Computed values

PBEsol+D3(BJ) run on CaS2C2O6H6 (R-3, #148) (remark: doubtful) finished: hole effective mass (harmonic mean over directions) = 6.551 m_e
PET-OMat-S (machine-learned potential) run on In2GaSbN4 (Amm2, #38) (remark: without LO-TO splitting) finished: highest optical phonon frequency at Γ = 600 cm⁻¹